First-principles data

When YZrAs (#139) is calculated with PET-OMAD-S (machine-learned potential), the lowest optical phonon frequency at Γ (imaginary shown as negative) is 107.4 1/cm.